Computed values

clean C54-TiSi<sub>2</sub>(001) slab, surface Ti atom (bonded to 8 Si, and to Cl and Al of the adsorbate; 0.1 Å above the adsorbate-free surface's top heavy atom) beside reacted AlMeCl2 (inserted into a surface bond), coverage 0.64 per nm² by r²SCAN ΔSCF on r²SCAN+rVV10 geometries (remark: its lab check passed, but had no case like this; the thin slab distorts; the surface is metastable, as it has a lower form; its calibration, in a metal, may not carry over; other products may be lower) => Ti 2p3/2 BE (vs. E<sub>F</sub>, one-point calibration to experiment) 454.16 eV
bare TiN(100), surface Ti atom (bonded to 5 N, and to N of the adsorbate; 0.1 Å below the adsorbate-free surface's top heavy atom; one of 2 alike) beside the adsorbed product of the step SiH2(NEt2)2 → SiH2(NEt2)* + NEt2*, coverage 0.86 per nm² by RPBE ΔSCF on r²SCAN+rVV10 geometries (remark: its lab check passed, but had no case like this; the program warned about the relaxation's electronic state; its calibration, in a metal, may not carry over; the product may have lower forms) => Ti 2p3/2 BE (vs. E<sub>F</sub>, one-point calibration to experiment) 454.78 eV